DFT results

r2SCAN gives a neutral vacant Cu site (10-fold site) in monoclinic SrCu$_{12}$ [#12] (26-atom supercell, Cu-rich conditions) a formation energy E$_f$ of 1.18 eV. HSE06 predicts that a neutral vacant Ta site in tetragonal ordered Ta$_{0.8}$Nb$_{0.2}$ [#87] (25-atom supercell, Nb-rich conditions) (remark: doubtful: it includes the strain energy of another functional's geometry) has a formation energy E$_f$ of 3.28 eV. MACE-MPA-0 (machine-learned potential) predicts that a neutral Sn antisite on the Ni site (next to 10 Ni and 2 Sn) in rhombohedral Ni$_5$Sn [#155] (24-atom supercell, Ni-rich conditions) has a formation energy E$_f$ of 0.55 eV. PET-OMat-S (machine-learned potential) gives a neutral vacant Np site in monoclinic NpSi$_2$ [#15] (24-atom supercell, Si-rich conditions) a formation energy E$_f$ of 1.96 eV. r²SCAN+D3(BJ)-ATM predicts that a neutral V vacancy in VO [P4/nmm] (32-atom cell, O-rich) (remark: doubtful: the cells may be in different spin or electronic states, so their differences needn't come from the stated change) has a formation energy E$_f$ of -10.50 eV. PBEsol gives a neutral vacant O site (3-fold site) in orthorhombic MnPt$_3$O$_6$ [#65] (pure-element reservoirs, 30-atom supercell) (remark: not the ground state) a formation energy E$_f$ of 2.17 eV. PBEsol predicts that a neutral In vacancy in In2SnMoO8 [Cmmm] (24-atom cell, from the pure elements) has a formation energy E$_f$ of 8.65 eV. r2SCAN predicts that a neutral Mg vacancy in Mg2In5Bi [Pbam] (32-atom cell, from the pure elements) has a formation energy E$_f$ of 0.17 eV.